Calculated properties

O atom in an interstitial position near the boundary between orthorhombic Hf0.5Zr0.5O2(100) and amorphous SiO2, 3.0 Å into the orthorhombic Hf0.5Zr0.5O2 from interface 2, bonded to 1 Hf + 2 Zr at charge +1, bonded to 1 Hf + 2 Zr at charge -2 / DFT-HSE06 (remark: one site in one model; the defect moves or rebonds away from this site; its depth differs with its charge; this method missed its lab check) / Fermi contact coupling of 17O at the atom carrying the most spin, charge state +1: -61.2 MHz
H interstitial near the amorphous HfO2/amorphous SiO2 interface, 4.0 Å into the amorphous HfO2 from interface 1, bonded to 1 O at charge +2, bonded to 3 Hf at charge -1 / DFT-HSE06 (remark: one site in one model; this method missed its lab check) / Fermi contact coupling of 17O at the atom carrying the most spin, charge state +2: -49.2 MHz